DFT results

compound; space group; system; theory; remark; binding energy to the dislocation (positive = attractive) for a mid-gap Fermi level, charge state -2 at the core and -1 in the bulk [eV]
GaAs; F-43m; Ni on Ga's site at the As core of the 90° Shockley partial, Burgers vector 1/6⟨112⟩, line along ⟨110⟩, glide plane (111), core structure: glide set, with the double-period reconstruction, one defect per 16.0 Å of line; dielectric-dependent r2SCAN hybrid on r2SCAN geometries; "the same calculation in r2SCAN missed its lab check in Si; includes the potential of a charged line, which depends on the cell"; 0.80